Computed values

With rev-vdW-DF2, we obtain for H₂O on the bare aluminum (111) surface (molecular adsorption, coverage 0.91 nm⁻²) a minimum O-Al distance between adsorbate O and surface Al of 2.12 Å.
With harmonic transition-state theory on RPBE//rev-vdW-DF2, we obtain for the dissociation of adsorbed CoH(PF₃)₃ into adsorbed Co(PF₃)₃ and H on the Al/Co-terminated CoAl(110) surface (remark: the program warned about an electronic state; a reactant or product has no intact minimum) a log10 of the reverse rate constant in s⁻¹ at 300 °C, per site at unit coverages of 8.2.
Calculations on the tungsten interstitial (Wᵢ) in gallium nitride (spin state with total moment 0 μB for defect charge +4 and 1 μB for defect charge +3, metastable form of the defect at charge +4) with DD-r2SCAN yield a ΔQ (+4/+3) of 2.83 amu^½ Å and a maximum atomic displacement between charge states +4 and +3 of 0.26 Å.
Calculations on a substitutional sulfur atom (S_C) in cubic diamond (carbon) (q = +2, n_def = 1 × 10²⁰ cm⁻³, no scattering by free carriers) with HSE06 (partly with r2SCAN force constants) + T-matrix and Boltzmann transport (remark: the same calculation in r2SCAN missed its lab check on dopants that give free carriers; from a small supercell, whose images affect the defect strongly) yield a phonon thermal conductivity at 200 K of 2290 W/m·K, a phonon thermal conductivity at 400 K of 800 W/m·K and a phonon thermal conductivity at 600 K of 603 W/m·K.
Calculations on tricarbonyl(1,3-cyclohexadiene)ruthenium adsorbed on TiN(111), with a full layer of O in the places of the next N (molecular adsorption, coverage 1.08 nm⁻²) with rev-vdW-DF2 (remark: not checked against measurements; an idealized termination) yield an E_slab+ads − E_slab − E_ads,free of -0.51 eV.
Calculations on the gas-phase dissociation HfCl4(thf)⁺ → HfCl4⁺ + THF (thf: tetrahydrofuran) with ωB97M-V//ωB97X-D3(BJ) (remark: not checked against measurements) yield a 0 K dissociation energy of 2.76 eV.
Calculations on gaseous Rh(C2H4)2Cp (at 10 Pa with 100 Pa N₂ as the bath gas) with unimolecular rate theory on r2SCAN-D4//PBE0-D3(BJ) (remark: the same calculation in ωB97M-V missed its lab check on main-group rates) yield an upper bound on the total one-step unimolecular decomposition rate constant, as log10(k/s⁻¹), at 100 °C of -7.0, an upper bound on the total one-step unimolecular decomposition rate constant, as log10(k/s⁻¹), at 200 °C of -1.7, an upper bound on the total one-step unimolecular decomposition rate constant, as log10(k/s⁻¹), at 300 °C of 1.7, an upper bound on the total one-step unimolecular decomposition rate constant, as log10(k/s⁻¹), at 400 °C of 4.1 and a temperature where the upper bound to the summed rate of one-step unimolecular decomposition pathways equals 0.01 s⁻¹ of 195 °C.
Calculations on an O atom (bonded to 2 Ga and 1 Zn; 3.60 Å from the defect) at an O vacancy (charge +2; the missing O was bonded to 2 In and 1 Ga; nearest metals Ga at 2.0 Å, In at 2.0 Å, In at 2.9 Å, In at 3.4 Å and Ga at 3.5 Å) in amorphous phase of In-Ga-Zn-O with 1:2:1 cation stoichiometry with r²SCAN (remark: not checked against measurements; a learned potential made the glass; includes a lasting rearrangement of the glass; without the cell's charged background, about 0.2 eV higher per unit of positive charge; with the core hole its sign may differ) yield an initial-state contribution to the O 1s binding energy shift from the average over O atoms in the defect-free film of 0.10 eV and an O 1s binding energy shift in the initial-state approximation, relative to the same atom without the defect of -0.02 eV.
With r2SCAN+rVV10, we obtain for SiH₂Cl₂ on an a-Al₂O₃ slab with a surface density of 7.2 F per nm² (molecular adsorption, coverage 0.90 nm⁻²) (remark: not checked against measurements; one small patch, and a learned potential made the glass; the surface is metastable, as it has a lower form) an E_slab+ads − E_slab − E_ads,free of -0.73 eV.
With RPBE//r2SCAN+rVV10, we obtain for the reaction Cl* + H* → HCl(g) (recombinative desorption) at two neighbouring top atoms (Ge-Cl and Ge-H) on otherwise H-covered Ge(111) (1.25 nm² cell) (remark: not checked against measurements) an energy of reaction to the separated products of 1.65 eV.
Calculations on the elementary step MoO(OH)Cl₂* → MoOCl₂* + OH* on the Mo/N termination of β-Mo₂N(001) with harmonic transition-state theory on RPBE//rev-vdW-DF2 yield a log10 of the forward rate constant in s⁻¹ at 200 °C of 2.2, a log10 of the forward rate constant in s⁻¹ at 300 °C of 4.2, a log10 of the forward rate constant in s⁻¹ at 400 °C of 5.6 and a log10 of the reverse rate constant in s⁻¹ at 300 °C, per site at unit coverages of 10.7.
Calculations on the reaction O-H* + SiMe2Cl2 → O-SiMe2Cl* + HCl (SiMe2Cl2 = dichlorodimethylsilane) on amorphous SiO2 with 4.1 OH per nm² (1.45 nm² cell, gas at 10 Pa) with transition-state theory on ωB97M-V//r2SCAN+rVV10 (remark: r2SCAN+rVV10 missed its lab check on sticking probabilities; one patch of a glass that a learned potential made; the reference surface relaxed to a lower form; the slab has a lower form) yield a log k_b (base 10, backward reaction, s⁻¹) at 250 °C of 2.2 and a log10 of the probability of reaction per gas-surface collision at 250 °C of -8.2.
With B2GP-PLYP-D3(BJ)//ωB97X-D3(BJ), we obtain for gaseous YCl3(PH3) (name: trichloro(phosphine)yttrium) (remark: not checked against measurements) a vertical ionisation energy (VIE) of 10.82 eV, an adiabatic ionisation energy of 9.75 eV, an electron affinity (vertical) of 0.28 eV, an EA (adiabatic) of 0.90 eV and an anion VDE of 1.34 eV.
With r2SCAN+rVV10, we obtain for isolated Pt atom on free-standing monolayer 1H-MoS₂ with one Re-for-Mo substitution (remark: this method missed its lab check; a lower state that displaces an atom of the sheet isn't counted) a −ΔE_ads at the most stable site, relative to the free atom of 3.16 eV, an E_f at the lowest-energy site (μ_Pt = bulk Pt) of 2.95 eV and an energy relative to an adatom on the pristine sheet at its deepest site of -0.04 eV.
Calculations on the gas-phase reaction SiHF3 → SiF3 + H with a collision-limit estimate on CCSD(T)//PBE0-D3(BJ) with Lindemann falloff (remark: not checked against measurements) yield a log10 of the upper-bound first-order rate constant (s⁻¹) at 300 °C under 100 Pa of N₂ of -23.1.
Calculations on the gas-phase dissociative electron attachment e⁻ + SiMe3Cl → SiMe2Cl + CH3⁻ with PBE0-D3(BJ)//ωB97X-D3(BJ) (remark: not checked against measurements) yield a 0 K thermochemical threshold energy of 3.88 eV.
With transition-state theory on r2SCAN+rVV10, we obtain for the reaction O-H* + InMe3 → O-InMe2* + CH4 (first ligand exchange) on hydroxylated monoclinic HfO2(001), with 7.6 bridging OH per nm² (1.06 nm² cell) (remark: this method missed its lab check on barriers) a base-10 logarithm of the forward reaction rate constant (s⁻¹) from the adsorbed complex at 100 °C of 7.9, a base-10 logarithm of the forward reaction rate constant (s⁻¹) from the adsorbed complex at 200 °C of 9.0, a base-10 logarithm of the forward reaction rate constant (s⁻¹) from the adsorbed complex at 300 °C of 9.7 and a base-10 logarithm of the forward reaction rate constant (s⁻¹) from the adsorbed complex at 400 °C of 10.2.
Calculations on the oxidation by H₂O₂ in water of the Ge–Si bond in SiGe under native oxide (modeled as a Ge(OSiH₃)₂(SiH₃)-SiH₃ cluster) (stepwise oxidative pathway, 1 M etchant, 3 added explicit waters) with ωB97M-V/C-PCM//B3LYP-D4 (remark: this method missed its lab check) yield a ΔG of the reactant complex vs. separated reactants (25 °C) of 20.8 kJ mol⁻¹, a Gibbs energy of the first transition state relative to the separated reactants (Si-O forms, Ge-Si breaks and H transfer, 25 °C) of 99.4 kJ/mol, a Gibbs free energy of the intermediate (bond cleaved, nothing in its place) relative to the separated reactants at 25 °C of 57.2 kJ mol⁻¹, a Gibbs energy of the second transition state relative to the separated reactants (Ge-O forms, O-O breaks and 2 H transfers, 25 °C) of 89.4 kJ/mol and a G_rel of the product complex (25 °C, reference: infinitely separated reactants) of -427.8 kJ mol⁻¹.
Calculations on interstitial Na in alpha-GeTe (R3m) (with the pure elements as reservoirs) with HSE (remark: a lower state may be missing; not checked against measurements) yield a formation energy (E_F = E_g/2) of 0.50 eV, a most stable charge state with the Fermi level at midgap of 1 e and a defect formation energy ΔH_D,q (q = +1, E_F = E_V) of 0.14 eV.
Calculations on the breaking of the Ga-Sb bond in a cluster model of GaSb, Ga(OH)₂(H₂O)-SbH₂, on reaction with HF in the aqueous phase (3 further explicit waters, etchant at 1 mol/L, a second alternative to the lowest path found, a path on which the metal first binds the new group) with PBE0-D3(BJ)/SMD//B3LYP-D4 (remark: this method missed its lab check; the metal has fewer neighbors than in many solids, so may react far more easily than its film; the metal may hold too few waters; ωB97M-V's barriers on metals are below measured ones) yield an overall free-energy barrier ΔG‡ (25 °C, largest climb from the reactants or any earlier minimum) of 131.2 kJ mol⁻¹.
With r2SCAN + one-dimensional multiphonon theory with HSE06 coupling, we obtain for Rh on Zr's site in monoclinic ZrO2 (P21/c) (net spin 0 μB at charge -1 and 1 μB at charge -2) (remark: one charge is never the lowest (negative U); the carrier changes its orbital on the way; from an extrapolated curve; such values missed their lab check badly, and real capture can be far faster) a direct non-radiative multiphonon capture cross-section for electrons at 300 K, defect initially in charge state -1 of 3.9e-17 cm².
Calculations on the aqueous oxidation of the Si-Si bond of Si(SiH3)2(OH)-SiH3 (a cluster model of silicon) by H2O2 (2 further explicit waters, etchant at 1 mol/L, multistep oxidation) with ωB97M-V/SMD//B3LYP-D4 (remark: this method missed its lab check) yield an overall free-energy barrier ΔG‡ (25 °C, largest climb from the reactants or any earlier minimum) of 108.3 kJ mol⁻¹, a per-bond log10 TST rate (rate in s⁻¹) for 1 M etchant at T = 25 °C of -6.2 and a per-bond log_10(k_TST/L mol⁻¹ s⁻¹) at 25 °C in the dilute limit of -6.2.
Calculations on a two-atom system of uncharged Mo and Re in free space (lowest-lying state found, rV(r)/(Z_1Z_2) in atomic units) with scalar-relativistic r2SCAN (remark: not checked against measurements) yield a screening function Φ(R = 0.35 Å) of 0.0812, a screening function Φ(R = 0.4 Å) of 0.0636, a screening function Φ(R = 0.45 Å) of 0.0500, a screening function Φ(R = 0.5 Å) of 0.0391, a screening function Φ(R = 0.6 Å) of 0.0250 and a screening function Φ(R = 0.7 Å) of 0.0166.
With r²SCAN, we obtain for oxygen interstitial migration in vanadium (Im-3m) (rate-limiting transition state for 3D diffusion, O adjacent to 4 V) (remark: run without spin, though r2SCAN would give the crystal moments) a lower local-mode energy ħω_⊥ of oxygen transverse to the path (frozen host) of 67 meV and an upper local-mode energy ħω_⊥ of oxygen transverse to the path (frozen host) of 67 meV.
Calculations on the reaction [C2H5O]* + HfCl4 → Cl* + [C2H5O]HfCl3 at a full inhibitor layer of ethanol (bound by EtOH + OH* → C2H5O* + H2O; 4.7 per nm²) on amorphous Ta₂O₅ film surface with an areal OH density of 4.7/nm² (supercell area 1.27 nm², p_gas = 10 Pa) with transition-state theory on r2SCAN+rVV10 (remark: not checked against measurements; from a constrained structure, not a true saddle; in the adsorbed product the ligand only bridges to the surface; one patch of a glass that a learned potential made; the products lie above the transition state; the slab has a lower form; the top may be a constrained point on the way into the layer; with estimated vibrations) yield a log10(r_net / s⁻¹) per site at 150 °C, competing reactions neglected of 1.9, a log10(r_net / s⁻¹) per site at 250 °C, competing reactions neglected of 1.4 and a log10(r_net / s⁻¹) per site at 350 °C, competing reactions neglected of 1.1.
With ωB97M-V/SMD//B3LYP-D4 with no outer waters, we obtain for aqueous [Cu(C7H3NO4)(H2O)2] (square pyramidal, doublet, ligand bound by 2 carboxyl O and 1 ring N; ligand, in any protonation state: dipicolinate) a Cu partial atomic charge (IAO) of 1.40 e, an intrinsic atomic orbital charge on the dipicolinate ligand of -1.54 e, an average net charge per water ligand from IAO population analysis of 0.07 e, an intrinsic atomic orbital (IAO) charge of the most positive hydrogen of 0.445 e and an unpaired spin population on the Cu atom of 0.72.
With ωB97M-V//ωB97X-D3(BJ), we obtain for the gas-phase dissociative electron attachment e⁻ + Co(SiH3)(CO) → Co(CO)⁻ + SiH3 (remark: not checked against measurements; unsure, as CCSD(T) disagrees; spin-contaminated) a 0 K thermochemical threshold energy of 2.19 eV.
Calculations on a Ga atom (bonded to 4 O; 2.59 Å from the defect) at an O vacancy (charge +2; the missing O was bonded to 1 Ga and 2 Zn; nearest metals Zn at 2.1 Å, Ga at 2.5 Å, Zn at 2.5 Å, Ga at 2.6 Å and Ga at 3.7 Å) in amorphous Ga-Zn-O with Ga:Zn = 1:2 with r²SCAN (remark: not checked against measurements; a learned potential made the glass; without the cell's charged background, about 0.2 eV higher per unit of positive charge; with the core hole its sign may differ) yield an initial-state contribution to the Ga 1s binding energy shift from the average over Ga atoms in the defect-free film of 0.63 eV and a Ga 1s binding energy shift in the initial-state approximation, relative to the same atom without the defect of 0.46 eV.
Calculations on free-standing 2H-MoS₂ monolayer with an N interstitial inside the layer with HSE (remark: the same atoms are lower as another defect; such sites, shapes and spins missed their lab check) yield a M_tot (spin only, q = -1) of 0.0 μB, a d_NN(N–S), q = -1 of 1.63 Å and a Bader partial charge on the N atom, cell charge -1 of -1.37 e.
Calculations on a surface N atom (bonded to 3 Si; 2.0 Å below the adsorbate-free surface's top heavy atom; N-Si 1.74 to 1.77 Å) beside reacted HfCl4 (split into Cl2Hf (on N and Si) and 2 × Cl (on Si)) on bare β-Si3N4(10-10) (coverage 0.76 per nm²) with HSE06 ΔSCF on r2SCAN+rVV10 geometries (remark: its lab check passed, but had no case like this; other products may be lower) yield a N 1s core-electron binding energy (CEBE) from the adsorbate-free substrate's vacuum level on a scale anchored to one measured line of 402.74 eV and a XPS chemical shift of N 1s from the substrate component of -0.84 eV.
With r²SCAN, we obtain for a substitutional tin atom complexed with the nitrogen interstitial (Sn_Si–Nᵢ) in silicon (charge +1, Cs symmetry, local vibrational mode: the highest of 3) (remark: the structure may be metastable in r2SCAN) a fraction of the mode's kinetic energy localized on the defect's N atom of 0.79, a kinetic energy fraction of the mode localized on a Si neighbor at 1.71 Å from the defect N of 0.12, a kinetic energy fraction of the mode localized on a Si neighbor at 1.76 Å from the defect N of 0.05, a kinetic energy fraction of the mode localized on a Si neighbor at 1.75 Å from the defect N of 0.04 and an angle of the mode eigenvector to a ⟨111⟩ axis at the defect's nitrogen atom of 2 degrees.
With harmonic transition-state theory on r2SCAN+rVV10//rev-vdW-DF2, we obtain for hydrogen transfer from CH₃NCCH₂* to the Sc/Si-terminated ScSi(010) surface (c < a < b axis convention) to give CH₃NCCH* and H* (remark: the same calculation in rev-vdW-DF2 missed its lab check on barriers) a log10 of the forward rate constant in s⁻¹ at 200 °C of 5.1, a log10 of the forward rate constant in s⁻¹ at 300 °C of 6.6, a log10 of the forward rate constant in s⁻¹ at 400 °C of 7.6, a log10 of the reverse rate constant in s⁻¹ at 300 °C, per site at unit coverages of 3.9 and a log10 of the reactive uptake coefficient per gas-surface collision at T = 300 °C of 0.0.